r2SCAN with HSE06 band edges run on Gd/BeTe (110) (remark: this method failed a lab check: a barrier's change between two contacts on one III–V crystal; this method failed a lab check: a barrier's change between two nitrides or other such compounds on Si or Ge; 4f levels left out) finished: n-type Schottky barrier = 0.85 eV, p-type Schottky barrier = 1.55 eV